First-principles data

DFT-r2SCAN gives K3NdV2O8 (P21/m) (remark: 4f moments left out) a net moment of 0.00 μB/atom.